formula, system, theory, remark, ground-state Bader charge of Cl [e], "final-state Bader charge of Cl, including the core-hole charge [e]", "screening electrons gained by the adsorbate with the core hole (Bader count, which overstates charge transfer)", max–min spread in initial-state Cl 2p3/2 chemical shifts among like atoms [eV]
"(NH2 + H)/Si(100)-(2×1) (one pair per dimer, all NH2 on one side of the row)", "Cl atom (bonded to Mo; one of 2 alike) of intact adsorbed MoO2Cl2, coverage 0.85 per nm²", r2SCAN on r2SCAN+rVV10 geometries, "at best metastable, as a reacted form is lower", -0.61, 0.05, 0.18, 0.32